With an estimate of Ce³⁺'s light (r2SCAN+U ΔSCF and a learned potential's force constants, scaled to measurement), we obtain for HfBa3O5 (space group No. 140) (remark: in a strongly distorted host) an est. Ce(III) 5d-to-4f transition energy in emission of 2.17 eV.